First-principles data

rev-vdW-DF2 run on Rh(cyclo[CCH₂CH₂CHCHCH₂CH₂CH])(ads) on rhodium (211) finished: minimum Rh(ads)-Rh(surf) bond distance = 2.62 Å, minimum adsorbate–surface C–Rh distance = 2.01 Å, maximum Rh–C bond distance in the adsorbate = 2.18 Å, maximum C–C bond distance in the adsorbate = 1.55 Å